* triclinic C2H3N3O4SZn in P-1: r2SCAN+rVV10 nearest neighbours (N–H) 1.05 Å, nearest neighbours (C–H) 1.08 Å, nearest neighbours (C–N) 1.31 Å, nearest neighbours (O–S) 1.47 Å, nearest neighbours (Zn–O) 1.94 Å
* monoclinic Li2CdZrSe4 in P2/m: r²SCAN nearest neighbours (Li–Se) 2.70 Å, nearest neighbours (Zr–Se) 2.71 Å, nearest neighbours (Cd–Se) 2.76 Å
* Sc4Ru3Ga in R-3m: r²SCAN nearest neighbours (Sc–Ru) 2.70 Å, nearest neighbours (Sc–Ga) 2.83 Å
* tetragonal Sn4TeSe4 in I4/m: r2SCAN+rVV10 nearest neighbours (Sn–Se) 2.81 Å, nearest neighbours (Sn–Te) 2.99 Å
* KAgZnS2 in Cmme: r2SCAN+rVV10 nearest neighbours (Ag–S) 2.37 Å, nearest neighbours (Zn–S) 2.37 Å, nearest neighbours (K–S) 3.29 Å
* NiAu5 in C2/m: r²SCAN nearest neighbours (Ni–Au) 2.64 Å, nearest neighbours (Au–Au) 2.79 Å
* CuSiF6·4H2O in P21/c: r2SCAN+rVV10 nearest neighbours (H–O) 0.98 Å, nearest neighbours (Si–F) 1.67 Å, nearest neighbours (H–F) 1.69 Å, nearest neighbours (Cu–O) 1.95 Å
* triclinic C36H34N4O4 in P-1: r2SCAN+rVV10 nearest neighbours (H–N) 1.01 Å, nearest neighbours (C–H) 1.08 Å, nearest neighbours (C–O) 1.23 Å, nearest neighbours (C–C) 1.38 Å, nearest neighbours (C–N) 1.38 Å
* orthorhombic Fr2PoSe2 in Cmc2_1: r2SCAN+rVV10 nearest neighbours (Po–Se) 2.68 Å, nearest neighbours (Fr–Se) 3.68 Å
* tetragonal Zr5Ge2Te in I4/mcm: r²SCAN nearest neighbours (Zr–Ge) 2.76 Å, nearest neighbours (Zr–Te) 2.99 Å
* orthorhombic Hf2Rh5Al in Pbam: r²SCAN nearest neighbours (Rh–Al) 2.56 Å, nearest neighbours (Hf–Rh) 2.70 Å
* hexagonal LaRhAs in P-6m2: r²SCAN nearest neighbours (Rh–As) 2.46 Å, nearest neighbours (La–Rh) 3.20 Å, nearest neighbours (La–As) 3.21 Å
* Cu3Ti2Nb2O12 in C2/m: r2SCAN+U nearest neighbours (Cu–O) 1.95 Å, nearest neighbours (Ti–O) 1.97 Å, nearest neighbours (Nb–O) 1.98 Å
* HgCo2S4 in Fd-3m: r²SCAN nearest neighbours (Co–S) 2.28 Å, nearest neighbours (Hg–S) 2.48 Å
* Ni3Te2Se4 in C2/m: r²SCAN nearest neighbours (Ni–Se) 2.42 Å, nearest neighbours (Ni–Te) 2.56 Å
* La2Ir2Te in P63/mmc: r2SCAN+rVV10 nearest neighbours (Ir–Ir) 2.52 Å, nearest neighbours (La–Ir) 3.14 Å, nearest neighbours (La–Te) 3.37 Å
* rhombohedral Cs3NaCe3Te8 in R-3m: r2SCAN+rVV10 nearest neighbours (Ce–Te) 3.06 Å, nearest neighbours (Na–Te) 3.26 Å, nearest neighbours (Cs–Te) 3.77 Å
* hexagonal LaNi2Ga9 in P6/mmm: r²SCAN nearest neighbours (Ni–Ga) 2.28 Å, nearest neighbours (La–Ga) 3.42 Å
* Ag2Ge3Br8 in C2/m: r2SCAN+rVV10 nearest neighbours (Ge–Br) 2.70 Å, nearest neighbours (Ag–Br) 2.81 Å
* tetragonal Mn6AlSi in P4/mmm: r²SCAN nearest neighbours (Mn–Mn) 2.56 Å, nearest neighbours (Mn–Si) 2.56 Å, nearest neighbours (Mn–Al) 2.63 Å
* Ca5PbBr12 in C2/m: r2SCAN+rVV10 nearest neighbours (Ca–Br) 2.89 Å, nearest neighbours (Pb–Br) 3.02 Å
* Fe2Rh4Ir3 in C2/m: r²SCAN nearest neighbours (Rh–Ir) 2.64 Å, nearest neighbours (Fe–Ir) 2.65 Å, nearest neighbours (Rh–Rh) 2.66 Å
* tetragonal Ta3Mo2Pd in P4/mmm: r²SCAN nearest neighbours (Ta–Mo) 2.72 Å, nearest neighbours (Ta–Pd) 2.83 Å
* monoclinic K2NpSnSe4 in P2/m: r2SCAN+rVV10 nearest neighbours (Np–Se) 2.80 Å, nearest neighbours (Sn–Se) 2.98 Å, nearest neighbours (K–Se) 3.23 Å